[rev-vdW-DF2] CCHCO* dissociation into CHC* and CO* on Ru(101̄5): C-C distance in the transition state (breaking bond) = 1.77 Å, magnitude of the transition state's imaginary frequency (rigid slab) = 375 cm-1, net Bader charge on the adsorbate in the transition state = -0.96 e, zero-point correction to the forward barrier = -0.06 eV
[scalar-relativistic PBE0] C–Ag pair (neutral atoms, isolated), lowest state found, head-on (180° c.m. scattering), c.m. energies (remark: not checked against measurements): distance of closest approach (at 1000 eV) = 0.4127 Å, distance of closest approach (at 3000 eV) = 0.2655 Å
[r2SCAN+rVV10] rutile-phase TiO₂ containing 2 Sc in place of Ti and 1 vacant O site per 8 formula units, most energetically favorable configuration examined, (101) film epitaxially constrained to the MoO₂ lattice, symmetry P1 (remark: not checked against measurements): share of O in the valence band edge = 0.98, share of Ti in the conduction band edge = 0.89, share of O in the conduction band edge = 0.09
[one-shot HSE06 on r2SCAN+rVV10 orbitals and geometries] a free-standing (-101) film of 8 cation layers cut from monoclinic (P21/c) HfO2, at -3% biaxial strain, bare (remark: not checked against measurements): surface energy (mean of both faces, relative to the equally strained crystal) = 1.4 J/m2, energy relative to the bulk monoclinic (P21/c) phase without strain = 422.1 meV per cation, energy of the equally strained crystal that it was cut from relative to the bulk monoclinic (P21/c) phase without strain = 67.9 meV per cation
[HSE06-D3(BJ)//r2SCAN+rVV10] a-SiO₂ with an OH site density of 4.1 sites/nm², reaction [C2H3O2]* + HfCp2Me2 → Me* + [C2H3O2]Hf(C5H5)2Me (HfCp2Me2 = bis(cyclopentadienyl)dimethylhafnium) at a full inhibitor layer of acetic acid (bound by AcOH + OH* → C2H3O2* + H2O; 3.4 per nm²), less one molecule per cell,, 1.45 nm² surface unit cell (remark: not checked against measurements; from a constrained structure, not a true saddle; one patch of a glass that a learned potential made; the slab has a lower form; the true top may be higher): transition-state energy (relative to the separated reactants) = 0.98 eV, activation barrier (from the adsorbed state) = 1.83 eV
[CCSD(T)//ωB97X-D3(BJ)] the gas-phase dissociative electron attachment e⁻ + Hf(SH)4 → Hf(SH)3 + SH⁻ (remark: not checked against measurements): thermochemical threshold energy at 0 K = 1.87 eV
[LDA] perovskite-phase SrHfO₃ with 2 tantalum substituted for hafnium and 1 strontium vacancy for every 8 formula units, minimum-energy configuration among those sampled, fully optimized, P1 symmetry, a ≤ b ≤ c in pseudocubic notation (remark: the same calculation in r2SCAN+rVV10 missed its lab check; the cell is polar, so this may be a frozen ferroelectric's response): soft-mode frequency along a = 195 cm-1, soft-mode frequency along b = 94 cm-1, soft-mode frequency along c = 204 cm-1, soft-mode share of the ionic permittivity along a = 0.19, soft-mode share of the ionic permittivity along b = 0.11, soft-mode share of the ionic permittivity along c = 0.11
[rev-vdW-DF2] cyclo[C(CH2CH3)(SiCl2)CHCHCHCH] adsorbed on Ni/Si-terminated NiSi(111): net Bader charge on the adsorbate = -1.30 e, work function change on adsorption (one adsorbate per 1.54 nm²) = -0.39 eV, highest harmonic wavenumber of the adsorbate = 3098 cm-1